Computed values

According to r2SCAN on HSE06 geometries, the hydrogen–vacancy complex (Hᵢ–V_Si) in zinc-blende silicon carbide (3C structure, net charge -1, electron spin 1, approximate point group C3v) has a N↑ − N↓ summed over all C atoms of 1.91 electrons, a N↑ − N↓ summed over all H atoms of 0.03 electrons and a N↑ − N↓ summed over all Si atoms of 0.06 electrons.
According to r2SCAN, an In atom (neighbours O at 2.11, 2.13, 2.15, 2.28, 2.29 and 2.48 Å; H at 2.03 Å; nearest metal Zn at 2.87 Å; 2.03 Å from the defect) at an O vacancy holding one H (charge 0; as H on metal; the missing O was bonded to 3 In and 1 Zn; nearest metals In at 1.8 Å, Zn at 2.1 Å, In at 2.2 Å, In at 2.4 Å and Ga at 3.3 Å) in amorphous In-Ga-Zn oxide (In:Ga:Zn = 2:1:1) (remark: a learned potential made the glass; it may ionize in a larger cell; this form is never the stable one in HSE06) has a l = 0 component of the spin population in the atom's PAW augmentation sphere of 0.002 electrons, a p-orbital spin population in the atom's PAW sphere of 0.006 electrons and an atomic d spin population ρd within the PAW radius of 0.004 electrons.
According to r2SCAN+rVV10, the reaction MoF6 → MoF5* + F* at a full inhibitor layer of pyridine (bound by pyridine → C5H4N* + ½ H2; 4.7 per nm²) on W(110) (clean surface) (1.48 nm² periodic slab model) (remark: not checked against measurements; other bonds change too; the inhibitors move aside, over an unknown barrier) has a reaction energy to the adsorbed products, relative to the separated reactants of -1.51 eV.
According to LAK with a full core hole on r2SCAN geometries, an O atom (neighbours In at 2.23 Å (which has 6 O), In at 2.24 Å (6 O), In at 2.25 Å (6 O)) in amorphous In2O3 (defect-free, quenched sample 4, 1 eV broadening, energy scale calibrated to ZnO's measured peak) (remark: such values missed their lab check; a learned potential made the glass) has an oxygen K-edge photoabsorption onset (defined by σ reaching 0.25 Mb) of 530.92 eV, an intensity-weighted mean energy of the O K-edge absorption (528–548 eV) of 537.59 eV, an oxygen K-edge absorption peak energy (1st of 4 peaks) of 532.4 eV, an O K-edge XAS peak position (peak 2 of 4) of 536.1 eV, an O K-edge XAS peak energy E_peak (3rd of 4) of 538.1 eV and a photon energy of the 4th of 4 absorption maxima at the oxygen K edge of 544.4 eV.
According to r2SCAN, antipolar orthorhombic (Pbca) ZrO2 with Y on 6.25% of the cation sites and compensating vacancies on 1.56% of the O sites (clamped to the polar phase's (111) plane at +2% biaxial strain, in its own lowest orientation, one quasi-random Zr30Y2O63 cell) (remark: not checked against measurements) has a calculated VBM–CBM gap (counting any defect levels) of 4.10 eV.
According to r2SCAN + T-matrix and Boltzmann transport, interstitial Ni in zinc-blende InP (space group F-43m) (neutral, 1e20 defects/cm³) (remark: this method missed its lab check) has a κL (300 K, boundary MFP 20 nm) of 3.40 W/(m K), a κL (300 K, boundary MFP 100 nm) of 6.58 W/(m K) and a κL (300 K, boundary MFP 1000 nm) of 11.5 W/(m K).
According to a collision-limit estimate on r2SCAN-D4//PBE0-D3(BJ), the gas-phase reaction Zr(GeH3)(NMe2)3 → Zr(NMe2)3 + GeH3 (remark: not checked against measurements) has a log10 of an upper bound on the high-pressure rate constant in s⁻¹ at 200 °C of -11.3, a log10 of an upper bound on the high-pressure rate constant in s⁻¹ at 300 °C of -6.1 and a log10 of an upper bound on the high-pressure rate constant in s⁻¹ at 400 °C of -2.5.
At the rev-vdW-DF2 level, the band of the bend of OH bonded to Si (mixed with the antisymmetric N-C stretch of CH3 bonded to N; the highest in wavenumber of 3 such; one mode per cell) at the reacting site after the step O-H* + SiMe2(NMe2)2 → O-SiMe(NMe2)2* + CH4 on amorphous SiO₂ surface model (OH coverage = 4.1 nm⁻²) (slab model with a cell area of 1.5 nm²) (remark: such values missed their lab check in r2SCAN+rVV10; one small patch, and a learned potential made the glass; the product may have lower forms) shows an ω_harm of 1215 cm-1.